At the DFT (PBE) level, BaSr₂Bi₂ (space group #164) shows a heat of formation of -0.93 eV atom⁻¹.
At the r²SCAN+rVV10 level, Ca₂EuPt₃P₃ (space group #189) shows a heat of formation of -1.27 eV atom⁻¹.
At the r²SCAN+rVV10 level, RbAg₂VS₄ (space group #3) shows a heat of formation of -0.78 eV atom⁻¹.
At the DFT (PBE) level, K₂Cu₂TiS₄ (space group #134) shows a heat of formation of -1.07 eV atom⁻¹.